Simulation summary

When La8As2PNS3 [C2/m] is calculated with PBEsol, the mean atomic volume is 27.0 Å3/atom.

When the (010) surface of RuSbAs [P2_1/c] (slab thickness = 12.8 Å) is calculated with HSEsol, the calculated min. direct gap is 0.629 eV.